GeLaPtSi₂ (P4/nmm) | DFT (r2SCAN) | V/N: 18.9 Å3/atom